Calculated properties

PtOsZr2Sb2 in I-42d by r2SCAN → magnitude of the Os quadrupole coupling constant 23.0 MHz, position of the highest-frequency peak in the osmium NQR spectrum 11.5 MHz
AuPdTi3 in I4mm by r2SCAN → magnitude of the Au quadrupole coupling constant 318 MHz, position of the highest-frequency peak in the gold NQR spectrum 159 MHz
ZnAuTi2 in P4/mmm by r2SCAN → magnitude of the Au quadrupole coupling constant 330 MHz, position of the highest-frequency peak in the gold NQR spectrum 165 MHz
Ga2CuIr3Mg3 in P-62m by r2SCAN → magnitude of the Ir quadrupole coupling constant 431 MHz, position of the highest-frequency peak in the iridium NQR spectrum 221 MHz
AuPdSr4 in C2/c by r2SCAN+rVV10 → magnitude of the Au quadrupole coupling constant 79.4 MHz, position of the highest-frequency peak in the gold NQR spectrum 39.7 MHz
IrNiSe6 in P-1 by r2SCAN → magnitude of the Ir quadrupole coupling constant 121 MHz, position of the highest-frequency peak in the iridium NQR spectrum 67.0 MHz
TcSr2H6 in Fm-3m by r2SCAN → magnitude of the Tc quadrupole coupling constant 46.0 MHz, position of the highest-frequency peak in the technetium NQR spectrum 7.66 MHz, electric field gradient (EFG) Vzz at hydrogen nuclei 0.74 ×10²¹ V/m², ηQ(H) 0.21, magnitude of the H quadrupole coupling constant 0.051 MHz, position of the highest-frequency peak in the hydrogen NQR spectrum 0.041 MHz
CaAu2ZnGa in I-4m2 by r2SCAN → magnitude of the Au quadrupole coupling constant 219 MHz, position of the highest-frequency peak in the gold NQR spectrum 113 MHz
Zn4Au2Sc in P42/mnm by r2SCAN → magnitude of the Au quadrupole coupling constant 313 MHz, position of the highest-frequency peak in the gold NQR spectrum 165 MHz
Zn2Au2Sc in I4/mmm by r2SCAN → magnitude of the Au quadrupole coupling constant 377 MHz, position of the highest-frequency peak in the gold NQR spectrum 188 MHz
Th2Au in I4/mcm by r2SCAN → magnitude of the Au quadrupole coupling constant 81.5 MHz, position of the highest-frequency peak in the gold NQR spectrum 40.8 MHz
IrBiS in P213 by r2SCAN → magnitude of the Ir quadrupole coupling constant 38.6 MHz, position of the highest-frequency peak in the iridium NQR spectrum 19.3 MHz
PtNi3LaB in P6/mmm by r2SCAN → magnitude of the B quadrupole coupling constant 0.339 MHz, position of the highest-frequency peak in the boron NQR spectrum 0.169 MHz
Ir3CaSi7 in R-3c by r2SCAN → magnitude of the Ir quadrupole coupling constant 104 MHz, position of the highest-frequency peak in the iridium NQR spectrum 59.3 MHz
La4GeBi in P21/m by r2SCAN → magnitude of the Bi quadrupole coupling constant 221 MHz, position of the highest-frequency peak in the bismuth NQR spectrum 36.6 MHz
Au2ZnF12 in C2/c by r2SCAN → magnitude of the Au quadrupole coupling constant 38.4 MHz, position of the highest-frequency peak in the gold NQR spectrum 19.5 MHz
LaVSi in P4/nmm by r2SCAN → magnitude of the V quadrupole coupling constant 1.32 MHz, position of the highest-frequency peak in the vanadium NQR spectrum 0.282 MHz, electric field gradient (EFG) Vzz at silicon nuclei 0.75 ×10²¹ V/m², ηQ(Si) 0.18
AuAgTiZr in P4mm by r2SCAN → magnitude of the Au quadrupole coupling constant 227 MHz, position of the highest-frequency peak in the gold NQR spectrum 113 MHz
Au2CaSiTe4 in I222 by r2SCAN+rVV10 → magnitude of the Au quadrupole coupling constant 516 MHz, position of the highest-frequency peak in the gold NQR spectrum 258 MHz
ZrSc2La in R3m by r2SCAN → magnitude of the Zr quadrupole coupling constant 45.0 MHz, position of the highest-frequency peak in the zirconium NQR spectrum 13.5 MHz
Ir2Sr2O7 in Fd-3m by r2SCAN → magnitude of the Ir quadrupole coupling constant 390 MHz, position of the highest-frequency peak in the iridium NQR spectrum 195 MHz
AuCuTe2 in I-42d by r2SCAN+rVV10 → magnitude of the Au quadrupole coupling constant 62.7 MHz, position of the highest-frequency peak in the gold NQR spectrum 31.4 MHz
AlAuBa in P4/nmm by r2SCAN → magnitude of the Au quadrupole coupling constant 79.6 MHz, position of the highest-frequency peak in the gold NQR spectrum 39.8 MHz
PtIr2Hf in P4/mmm by r2SCAN → magnitude of the Ir quadrupole coupling constant 101 MHz, position of the highest-frequency peak in the iridium NQR spectrum 51.4 MHz, electric field gradient (EFG) Vzz at platinum nuclei -1.95 ×10²¹ V/m², ηQ(Pt) 0.00
AlIn2Au4Ba2 in I4/mmm by r2SCAN → magnitude of the Au quadrupole coupling constant 362 MHz, position of the highest-frequency peak in the gold NQR spectrum 183 MHz
AuSrO2 in Pmma by r2SCAN → magnitude of the Au quadrupole coupling constant 400 MHz, position of the highest-frequency peak in the gold NQR spectrum 218 MHz
NaIr3B2 in P6/mmm by r2SCAN → magnitude of the Ir quadrupole coupling constant 321 MHz, position of the highest-frequency peak in the iridium NQR spectrum 162 MHz, electric field gradient (EFG) Vzz at boron nuclei 0.16 ×10²¹ V/m², magnitude of the B quadrupole coupling constant 0.159 MHz, position of the highest-frequency peak in the boron NQR spectrum 0.079 MHz
Zn3Au4Mg in P4/mmm by r2SCAN → magnitude of the Au quadrupole coupling constant 44.0 MHz, position of the highest-frequency peak in the gold NQR spectrum 23.4 MHz
IrNiLa3 in C2/m by r2SCAN → magnitude of the Ir quadrupole coupling constant 353 MHz, position of the highest-frequency peak in the iridium NQR spectrum 183 MHz
CuRuO5As in P-1 by r2SCAN → magnitude of the As quadrupole coupling constant 34.3 MHz, position of the highest-frequency peak in the arsenic NQR spectrum 17.7 MHz
AlIr2Mg2 in Immm by r2SCAN → magnitude of the Ir quadrupole coupling constant 827 MHz, position of the highest-frequency peak in the iridium NQR spectrum 416 MHz
AlGaIr2Co2Mn2 in P-4m2 by r2SCAN → magnitude of the Ir quadrupole coupling constant 83.8 MHz, position of the highest-frequency peak in the iridium NQR spectrum 42.0 MHz